Computed values

1. gas-phase reaction W(NtBu)2H(NMe2) → W(NtBu)2 + HNMe2: CCSD(T)//PBE0-D3(BJ) (remark: not checked against measurements) molar enthalpy of reaction, Δ_rH_m, at 298 K 314.1 kJ/mol